{"formula": "bare (111)-oriented palladium surface", "case": "C atom (in C6H18N3Ti; bonded to 3 H and N; one of 6 alike) of the adsorbed product of the step Ti(NMe2)4 → Ti(NMe2)3* + NMe2*, coverage 0.95 per nm²", "xc": "r2SCAN+rVV10", "remark": "the product may have lower forms", "length of the shortest carbon–hydrogen bond [Å]": 1.09, "d_max(C–H) [Å]": 1.10, "bonded C–N distance [Å]": 1.46, "vertical position with respect to the top non-H surface atom prior to adsorption [Å]": 3.0}
{"formula": "amorphous In-Ga-Zn-O (In:Ga:Zn = 3:1:2)", "case": "In atom (bonded to 5 O; 3.44 Å from the defect) at interstitial H (charge +1; as a hydroxyl; nearest metals In at 2.4 Å, In at 2.4 Å, Ga at 2.4 Å, Zn at 2.6 Å and Zn at 3.2 Å)", "xc": "HSE06 on r2SCAN geometries", "remark": "such values missed their lab check, which had only other elements; a learned potential made the glass", "nuclear quadrupole interaction constant C_Q(¹¹⁵In) [MHz]": 118}
{"formula": "2H-MoS2", "sg": "P63/mmc", "case": "C on S's site next to P on S's site, 2H polytype, at the measured lattice, charge -1, C3v symmetry, local vibrational mode: the 2nd highest of 2", "xc": "PBEsol", "harmonic vibrational wavenumber [cm^-1]": 531}
{"formula": "bixbyite indium(III) oxide", "sg": "Ia3̄, #206", "case": "Ag(In), charge +1, spin 1/2, on the In site with 6 O at a mean 2.18 Å, about Ci symmetry, nucleus: In with 6 O at 2.12 to 2.26 Å, 3.37 Å from the atom with the most spin, mean of 2 alike", "xc": "DD-PBE0 on HSE06 geometries", "remark": "the sign means little, as η is near 1", "CQ(¹¹⁵In) [MHz]": 90.6}
{"formula": "α-quartz SiO2(10-10) with 7.6 vicinal silanols per nm²", "case": "etch step (*O)3Si(OH) + HF(g) + H2O(g) → (*O)3SiF + H2O(g) + H2O(g) (HF replacing OH, with H2O as the proton's relay), 1.31 nm² cell", "xc": "HSE06-D3(BJ)//r2SCAN+rVV10 with a CCSD(T) cluster correction", "remark": "r2SCAN+rVV10 missed its lab check on barriers; the saddle may be that of another motion", "ΔE‡ relative to the adsorbed reactants [eV]": 1.35, "transition-state energy minus the sum of the isolated reactant energies [eV]": 0.18, "E(TS) − E(adsorbed products) [eV]": 1.52, "overall Ea (max. rise from any state to a later one, incl. desorption) [eV]": 1.37}
{"formula": "h-BN", "sg": "P63/mmc", "case": "Al on B's site next to N on B's site, at the measured lattice, charge 0, atom: Al with 4 N at 1.75 to 2.08 Å, part of the defect", "xc": "r²SCAN", "ground-state partial charge on aluminum from Bader analysis [e]": 2.40}
{"formula": "β-PbF2(111)", "case": "ligand transfer F* + AlCl(CH3)2 → Cl* + AlF(CH3)2, which hands Cl to a top Pb atom (originally bonded to 7 F), 1.35 nm² cell", "xc": "HSE06-D3(BJ)//r2SCAN+rVV10", "remark": "not checked against measurements", "energy of the most stable bound state found, relative to the separated reactants [eV]": -2.65}
{"formula": "4H-silicon carbide", "case": "B(Si)–Mg(Si), 4H polytype, charge -2, spin 1/2, on the quasi-cubic site of Si and the quasi-cubic site of Si, about C1 symmetry, nucleus: C with 4 Si at 1.87 to 1.90 Å, 2.88 Å from the atom with the most spin", "xc": "PBEsol on HSE06 geometries", "A_iso(¹³C) [MHz]": 9.49, "dipolar ¹³C hyperfine coupling constant T (A∥ = a_iso + 2T) [MHz]": 6.79, "local spin population from Voronoi analysis [electrons]": 0.060}
{"formula": "the reaction Hf(HN(CH3)2)Cp(NH)* → HfCp(NH)* + HN(CH3)2* on Hf/N-terminated HfN(100)", "xc": "rev-vdW-DF2", "Hf–N distance in the transition state, breaking bond [Å]": 2.85, "transition-state imaginary-mode wavenumber with immobile slab atoms, sign dropped [cm^-1]": 92, "Q_ads^TS (Bader, net) [e]": -0.31, "ZPE correction to the forward barrier [eV]": 0.00}
{"formula": "monoclinic hafnia", "sg": "P2₁/c, #14", "case": "In(Hf)–Hᵢ, net spin 0 μB at charge 0 and 1 μB at charge -1", "xc": "HSE06", "remark": "one charge is never the lowest (negative U); such values missed their lab check", "reorganisation energy λ for q = 0, starting at the q = -1 equilibrium geometry [eV]": 1.01, "Huang-Rhys parameter for charge state 0, from the relaxed geometry of charge state -1": 25, "ħΩ (charge 0, 0/-1 configuration coordinate) [meV]": 33, "ħΩ (charge -1, 0/-1 configuration coordinate) [meV]": 30}
{"formula": "amorphous Ga-Zn mixed oxide with a molar Ga-to-Zn ratio of 5:1", "case": "nearest metal to an H on metal at an O vacancy holding two H (charge +2)", "xc": "r2SCAN ΔSCF", "remark": "not checked against measurements; a learned potential made the glass; without the cell's charged background, about 0.2 eV higher per unit of positive charge", "Ga 2p XPS binding-energy shift from the element's average in the defect-free film (mean over 8 Ga-occupied sites) [eV]": 0.34, "lowest shift in Ga 2p core-electron binding energy (ΔCEBE) among 8 gallium sites, measured from the gallium mean in the defect-free film [eV]": 0.05, "Ga 2p core-level binding energy shift relative to the Ga average in the defect-free film (maximum over 8 sites where the atom is Ga) [eV]": 0.77}
{"formula": "ruthenium metal", "sg": "P6₃/mmc, #194", "case": "ordered alloy with Ir on 1 of 16 Ru sites, neutral Ru15Ir cell of symmetry P-6m2, in tension along [0001], other stresses relaxed", "xc": "r²SCAN", "tensile stress (true) at 11% extension [GPa]": 44.2, "tensile stress (true) at 12.5% extension [GPa]": 43.7, "tensile stress (true) at 15% extension [GPa]": 42.1}
{"formula": "niobium disilicide", "sg": "P6₂22, #180", "case": "vacancy-assisted In migration, on Si's site, paired with a vacancy of Si", "xc": "PBEsol on r2SCAN geometries", "remark": "not checked against measurements; activation energies built on it missed their lab check", "Em along [001] [eV]": 0.97, "upper bound on the migration barrier for three-dimensional diffusion [eV]": 1.03, "maximum saddle-point energy of the dopant-moving jumps, with the lowest dopant–vacancy pair as zero [eV]": 0.56}
{"formula": "HO₂⁻-mediated cleavage of the Si-N bond of the silicon nitride cluster model Si(NHSiH₃)₂(OH)-NHSiH₃ in water, the O-O bond of HO₂⁻ staying intact", "case": "3 further explicit waters, etchant at 1 mol/L, associative path", "xc": "LC-ωPBE-D3(BJ)/SMD//B3LYP-D4", "remark": "this method missed its lab check; the change with temperature is unreliable; ωB97M-V's Si-N barriers are far below those from measured etch rates", "lg(k/s⁻¹) per bond from Eyring theory at 80 °C and c(etchant) = 1 mol/L": 4.0}
{"formula": "otherwise adsorbate-free Ge(111)-2×2 with adatoms", "case": "reaction H* + H* → H2(g) (recombinative desorption) at an adatom and the nearest rest atom (Ge-H and Sn-H), 1.66 nm² cell", "xc": "RPBE//r2SCAN+rVV10", "remark": "r2SCAN+rVV10 missed its lab check on barriers", "energy barrier [eV]": 1.01, "reverse activation barrier measured from the adsorbed final state [eV]": 1.27}
{"formula": "IGZO", "sg": "P2/m, #10", "case": "W(In)–V(Zn), Ga and Zn ordered in rows, charge 0, spin 1/2, on the In site with 6 O at a mean 2.19 Å, about C1 symmetry, nucleus: Ga with 5 O at 1.86 to 2.04 Å, 3.15 Å from the atom with the most spin", "xc": "PBEsol on HSE06 geometries", "remark": "sensitive to the k-mesh", "⁶⁹Ga quadrupolar coupling constant CQ [MHz]": 18.6, "local spin population from Voronoi analysis [electrons]": 0.011}